| compound | symmetry | method | result | observed |
|---|---|---|---|---|
| Hf2TeO6 | No. 15 | r2SCAN+rVV10 | cell volume per atom 12.5 A^3/atom | - |
| K2TcI6 | No. 14 | r2SCAN+rVV10 | computed min. direct gap 1.35 eV | - |
| A15 Ti3Ir | - | DFT (r2SCAN) | maximum magnetic moment on an individual atom 0.34 Bohr magnetons; saturation magnetisation μ_0M_s 0.07 T; unsigned degree of spin polarisation at E_F 1 %; energy by which FM order is favored over the best competing order -4.1 meV per magnetic atom | - |
| gamma-P3N5 | - | DFT (r2SCAN) | formation enthalpy -0.18 eV atom⁻¹ | P3N5 (phase not stated): formation enthalpy = -71.4 kcal/mol, or -0.387 eV/atom (298 K) |
| Zr4IrBi2 | No. 140 | DFT (r2SCAN) | net magnetization 0.00 μ_B/atom | - |
| Sr2CrRuO6 | No. 127 | DFT (r2SCAN) | volumetric mass density 6.03 g cm⁻³; E_hull (compound itself excluded from the hull) 31 meV per atom; cohesive energy of the solid 5.44 eV atom⁻¹; DOS at the Fermi level 0.15 per eV per atom | - |
| Rh3H8 | I4/mmm | DFT (r2SCAN) | net magnetization 0.00 μ_B/atom | - |
| YCoNi | No. 74 | DFT (r2SCAN) | volumetric mass density 7.46 g cm⁻³; E_hull (compound itself excluded from the hull) 60 meV per atom; cohesive energy of the solid 4.71 eV atom⁻¹; DOS at the Fermi level 0.71 per eV per atom | - |